1. monoclinic BeCdSn2SbAs3 in Cm: hybrid DFT (HSE06) (remark: doubtful: the gap is so narrow that the bands may be crossed or inverted) calculated min. direct gap 0.352 eV
2. rhombohedral ordered In0.2Al0.8P0.2As0.8 in R3m: DFT (r2SCAN) calculated min. direct gap 1.625 eV